DFT results

HSE06 hybrid DFT run on Cu2MnZn6 in C2/m, (100) surface plane, 10.5 Å thick film (remark: not the ground state) finished: work function = 3.91 eV